Computed values

When Ta5W4Al in P4/mmm, #123 is calculated with GAM (remark: doubtful: it includes the strain energy of another functional's geometry), the ΔEf is -0.1 eV atom⁻¹.

When rhombohedral Ba2BiSbO6 is calculated with SevenNet-0 (machine-learned potential), the ΔEf is -2.1 eV atom⁻¹.

When Pt2Ni3Pd3Ge4Si4 in I4mm is calculated with PET-OMat-S (machine-learned potential), the ΔEf is -0.4 eV atom⁻¹.

We ran DFT-LDA on LaCN2F in Cmcm, #63 (remark: doubtful: it includes the strain energy of another functional's geometry) and found that its ΔEf is -1.9 eV atom⁻¹.

We ran GGA-PBEsol on Pb3Zn2Sn3S8 in Cm, #8 and found that its ΔEf is -0.5 eV atom⁻¹.

We ran GGA-PBEsol on Ba2HfS2Se2 in I4/mmm, #139 and found that its ΔEf is -1.9 eV atom⁻¹.

We ran RPA@r²SCAN on Hf2BC3 in Imm2, #44 and found that its ΔEf is -0.1 eV atom⁻¹.

When CaY2Ru in P4/mmm, #123 is calculated with GGA-PBEsol, the ΔEf is -0.2 eV atom⁻¹.

We ran WC on InAl3Ga2PAs5 in Cm, #8 and found that its ΔEf is -0.4 eV atom⁻¹.

We ran rVV10 on ZrSn3S7Se in Pm and found that its ΔEf is -0.7 eV atom⁻¹.

When YAg8 in I4/mmm, #139 is calculated with r²SCAN-L (remark: doubtful: it includes the strain energy of another functional's geometry), the ΔEf is 0.0 eV atom⁻¹.

We ran MACE-MPA-0 (machine-learned potential) on ScPdGa in Pnma and found that its ΔEf is -0.9 eV atom⁻¹.

We ran SOGGA on HfRh6Al5 in Cmmm, #65 (remark: doubtful: it includes the strain energy of another functional's geometry) and found that its ΔEf is -1.0 eV atom⁻¹.

We ran MACE-MPA-0 (machine-learned potential) on TaNbO5 in Cm, #8 and found that its ΔEf is -2.8 eV atom⁻¹.

When BaPdInSn2 in I4mm, #107 is calculated with r2SCAN meta-GGA, the ΔEf is -0.7 eV atom⁻¹.

When La5Tl3 in I4/mcm is calculated with WC (remark: doubtful: it includes the strain energy of another functional's geometry), the ΔEf is -0.4 eV atom⁻¹.

When In2SnTeO8 in Cmmm, #65 is calculated with HSE06 hybrid DFT (remark: doubtful: it includes the strain energy of another functional's geometry), the ΔEf is -1.4 eV atom⁻¹.

We ran SevenNet-0 (machine-learned potential) on VCr2CoRh4 in I4/mmm, #139 and found that its ΔEf is -0.1 eV atom⁻¹.

We ran HSE06 hybrid DFT on Sr3Sc2O5Te in P4/mmm and found that its ΔEf is -3.1 eV atom⁻¹.

When ordered BaAl0.25In0.75SnH in P3m1, #156 is calculated with r2SCAN meta-GGA, the ΔEf is -0.6 eV atom⁻¹.

When Ta3Nb4C2N5 in P3m1, #156 is calculated with mBEEF (remark: doubtful: it includes the strain energy of another functional's geometry), the ΔEf is -0.9 eV atom⁻¹.

We ran TM on BaAu3TlIn2 in Pm, #6 (remark: doubtful: it includes the strain energy of another functional's geometry) and found that its ΔEf is -0.4 eV atom⁻¹.

When V6CrOsRu4 in Immm is calculated with GGA-PBEsol, the ΔEf is -0.3 eV atom⁻¹.

We ran HSE06 hybrid DFT on Fe6MnCo2 in R-3, #148 (remark: doubtful) and found that its ΔEf is -0.1 eV atom⁻¹.

We ran r²SCAN+SOC on Ba2Ir2BGe2 in C2/m, #12 (remark: doubtful: it includes the strain energy of another functional's geometry) and found that its ΔEf is -0.7 eV atom⁻¹.

When a 2D sheet of Pt3SSe2Te3 in Cm, #8 (1-layer) is calculated with PET-MAD-S 1.6 (machine-learned potential) (remark: doubtful: it includes the strain energy of another functional's geometry), the ΔEf is -0.4 eV atom⁻¹.

When PdPt2Zn2O8 in C2, #5 is calculated with GGA-PBEsol, the ΔEf is -0.8 eV atom⁻¹.

We ran r²SCAN+D3(BJ) on Zr4O4TeS3 in Cm and found that its ΔEf is -2.6 eV atom⁻¹.

When LaPt4Ni in P6/mmm, #191 is calculated with r²SCAN-L, the ΔEf is -0.7 eV atom⁻¹.

We ran r2SCAN meta-GGA on Pt3Zn2O8 in C2/m, #12 (remark: doubtful) and found that its ΔEf is -0.9 eV atom⁻¹.

When ScAgTe2 in P-421m is calculated with PET-OMat-S+D3(BJ) (machine-learned potential), the ΔEf is -0.8 eV atom⁻¹.

We ran MACE-MPA-0 (machine-learned potential) on MgCd4O5 in I4/mmm and found that its ΔEf is -1.4 eV atom⁻¹.